Simulation summary

Formula  Symmetry  Case  Method  Remark  Surface energy [J m-2]
Nb₄Mo₃Cr intermetallic  P4/mmm  (1 1 0) surface plane, t_film = 11.2 Å  HSE12  doubtful: it includes the strain energy of another functional's geometry  2.92
(1 1 0)-oriented L21 VCo₂Ga surface  -  t_film = 4.0 Å  r2SCAN  doubtful  2.33